DFT results

Crystal & Space group & Functional & Remark & Highest phonon wavenumber at q = 0 (without LO–TO splitting) [cm^-1] \\
\hline
LuCuW$_{2}$O$_{8}$ & #13 & r2SCAN meta-GGA & without LO-TO splitting & 881 \\
TbScGe & I4/mmm & r2SCAN meta-GGA & without LO-TO splitting & 256 \\
wurtzite aluminum phosphide & - & r2SCAN meta-GGA & without LO-TO splitting & 438 \\
NiInGaF$_{6}$ & #149 & r2SCAN+U & without LO-TO splitting & 511 \\